{"compound": "Cu5Co7", "space_group": "P3m1", "method": "MGGAC", "calculated band gap [eV]": 0.00}
{"compound": "CoNb6", "space_group": "I4/mmm, no. 139", "system": "+1.5% uniaxial strain along [001], other dimensions held", "method": "GGA-PBEsol", "density of states within about 0.2 eV of the Fermi level [states/eV per atom]": 1.079, "energy relative to the unstrained cell [meV/atom]": 2.695, "uniaxial stress, positive in tension [GPa]": 4.098}
{"compound": "Al3B2N3As2", "space_group": "R3m", "method": "r²SCAN", "density [g/cm³]": 3.865, "mean distance to the nearest neighbour [Å]": 1.826, "lattice constant a [Å]": 3.015, "lattice constant c [Å]": 48.21, "mean distance from the N site to its 4 nearest neighbours [Å]": 1.826}
{"compound": "WTa2S4Se2", "space_group": "P-6m2, no. 187", "system": "-3% biaxial strain in the (0001) plane", "method": "r2SCAN+D3(BJ)", "strain normal to the (0001) plane [%]": 0.702}
{"compound": "TaTi2Mo3", "space_group": "I4/mmm, no. 139", "method": "PET-MAD-S 1.6 (machine-learned potential)", "elastic constant C44 [GPa]": 33.98, "Poisson's ratio (Hill average)": 0.387, "longitudinal speed of sound in a polycrystal [km/s]": 4.821, "transverse speed of sound in a polycrystal [km/s]": 2.073, "elastic Debye temperature [K]": 275.3}
{"compound": "Mg4La2NdPd4", "space_group": "Immm, no. 71", "method": "GGA-PBEsol", "largest spin moment on one atom [μB]": 3.201}
{"compound": "C4HN5", "space_group": "P2_1/c, no. 14", "method": "rVV10", "mean electron mass [m_e]": 2.40}
{"compound": "RuCu2", "space_group": "Cmcm", "method": "AM05", "volume [Å³/atom]": 12.2}
{"compound": "ordered Cd0.4Hg0.6S", "space_group": "R3m, no. 160", "system": "-2.4% uniaxial strain along [1-100]", "method": "HSE", "calculated band gap [eV]": 0.89}
{"compound": "ordered Sn0.5Si1.5O3", "space_group": "R3, no. 146", "method": "HSE", "calculated smallest direct gap [eV]": 2.990, "hole mass (harmonic mean over directions) [m_e]": 0.490}
{"compound": "Cs4Pb2Cl4IBr3", "space_group": "Amm2, no. 38", "method": "r²SCAN", "energy of formation [eV/atom]": -1.81}
{"compound": "Ni3AgCu2Au2", "space_group": "R3m, no. 160", "method": "r²SCAN", "remark": "doubtful: it includes the strain energy of another functional's geometry", "energy of formation [eV/atom]": 0.13}
{"compound": "LaNiAl", "space_group": "C2/m, no. 12", "system": "+2.25% shear strain between [010] and [100]", "method": "SOGGA", "calculated band gap [eV]": 0.00, "lab value": "unstrained LaNiAl (phase not stated): band gap 0 eV (a metal, no gap)"}
{"compound": "SnSi2", "space_group": "I4/mmm, no. 139", "method": "GGA-PBEsol", "density of states within about 0.2 eV of the Fermi level [states/eV per atom]": 0.463, "mean Fermi velocity [10⁵ m/s]": 12.51, "energy relative to the C2/m structure [meV/atom]": 46.92}
{"compound": "BaPb3S4", "space_group": "P4/mmm", "method": "LDA", "remark": "doubtful: it includes the strain energy of another functional's geometry", "energy of formation [eV/atom]": -0.99}
{"compound": "Ca2Sn2SeS3", "space_group": "I4/mmm, no. 139", "method": "GGA-PBEsol", "calculated band gap [eV]": 0.00}
{"compound": "CoPtNi6Si8", "space_group": "Pm, no. 6", "method": "r2SCAN+rVV10", "density of states within about 0.4 eV of the Fermi level [states/eV per atom]": 0.265}
{"compound": "SeS", "space_group": "P1, no. 1", "method": "HSE06+D3", "remark": "doubtful", "hole mass (harmonic mean over directions) [m_e]": 0.781}
{"compound": "ZrNb2Pt", "space_group": "Ama2", "method": "r2SCAN-L", "density of states within about 0.2 eV of the Fermi level [states/eV per atom]": 0.674}
{"compound": "Sc2MnTiO6", "space_group": "R3, no. 146", "method": "BEEF-vdW", "remark": "doubtful: it includes the strain energy of another functional's geometry", "energy of formation [eV/atom]": -3.04}
{"compound": "Co2AuSn", "space_group": "P4/mmm, no. 123", "method": "r²SCAN", "remark": "doubtful: it relaxed to a cell whose proportions differ from the given one's by over 8%", "lowest optical phonon at the zone centre (negative if imaginary) [cm⁻¹]": 80.28}
{"compound": "Cr3Ni", "space_group": "Pm-3n, no. 223", "system": "-0.5% biaxial strain in the (001) plane", "method": "PET-OMat-S (machine-learned potential)", "volume [Å³/atom]": 11.2}
{"compound": "Ga4Al3N2As5", "space_group": "R3m", "method": "PET-OMAD-S (machine-learned potential)", "bulk modulus [GPa]": 81}
{"compound": "KCaHgSb", "space_group": "P-43m, no. 215", "method": "PET-OMat-S+D3(BJ) (machine-learned potential)", "energy of formation [eV/atom]": -0.67}
{"compound": "Pd4CoCu3O8", "space_group": "R-3m, no. 166", "method": "HSE", "net moment [μB/atom]": 0.39}
{"compound": "HfVNi4", "space_group": "Pmmn, no. 59", "method": "mTASK", "calculated band gap [eV]": 0.00}
{"compound": "C12H12N2Te2", "space_group": "P-1, no. 2", "system": "at 1 GPa", "method": "r²SCAN", "calculated band gap [eV]": 1.45}
{"compound": "Sc6HfGeN", "space_group": "F-43m, no. 216", "method": "LDA", "density of states within about 0.2 eV of the Fermi level [states/eV per atom]": 1.024}
{"compound": "In2HfC", "space_group": "P6_3/mmc, no. 194", "method": "r2SCAN+SOC", "calculated band gap [eV]": 0.00}
{"compound": "Ca2MgGeN", "space_group": "P4/mmm, no. 123", "method": "GGA-PBEsol", "remark": "doubtful", "elastic constant C33 [GPa]": 135.9}
{"compound": "Pd3Ta2S8", "space_group": "P-3m1, no. 164", "method": "HSE06+D3(BJ)", "energy of formation [eV/atom]": -0.75}
{"compound": "ordered Sn0.75Ge0.25Se", "space_group": "P2/c, no. 13", "method": "MACE-MPA-0 (machine-learned potential)", "energy of formation [eV/atom]": -0.37}